Simulation summary

PET-OMat-S (machine-learned potential) gives monoclinic Pt3Cd3SnSb (No. 6) a B_0 of 71 GPa.
PET-MAD-S 1.6 (machine-learned potential) gives rhombohedral In2Ga3PAs4 (No. 160) a formation energy per atom of -0.40 eV per atom.